DFT results

Task: estimate the r2SCAN result for the (10-10) surface of Sc-Ru-Pt compound Sc₃RuPt₂ [P-3m1] (15.8 Å slab).
Answer: calculated band gap 0.00 eV

Task: estimate the HSE12 result for Pb₈Cd₂SeS₅Te₄ [Cm] (remark: doubtful: the cells may differ in a second way, such as a distortion that only some of them made, so their differences needn't come from the stated change).
Answer: calculated band gap 1.29 eV

Task: estimate the HSE06+D3(BJ) result for HfSeTe [Pm] (remark: doubtful).
Answer: calculated band gap 0.31 eV

Task: estimate the HISS result for the (110) surface of Mn-Ru-Co-Ga compound MnRuCoGa [F-43m] (4.1 Å slab).
Answer: calculated band gap 0.00 eV

Q: What does HSE06 give for the (10-10) surface of hafnium palladium arsenide (HfPdAs) [P-62m] (17.2 Å slab)?
A: The calculated band gap is 0.00 eV.

Task: estimate the r2SCAN result for RuNiCuAl2 [I4mm].
Answer: calculated band gap 0.00 eV

Task: estimate the LDA result for the (11-20) surface of Co-Au-Cu-Sn compound Co₂AuCu₃Sn₆ [P312] (10.6 Å slab).
Answer: calculated band gap 0.00 eV

Q: What does HSE06 give for a (110)-oriented ordered FrBr₀.₄I₀.₆ surface [C2/m] (10.1 Å slab)?
A: The calculated band gap is 4.23 eV.